| Crystal | Space group | Method | Result |
|---|---|---|---|
| CsGdMnO3 | #63 | r2SCAN+U | volume 19.4 Å³/atom |
| Lu6WO12 | #148 | DFT (r2SCAN) | electron mass (in the ab plane) 10 m_e; electron mass (along c) 3.5 m_e |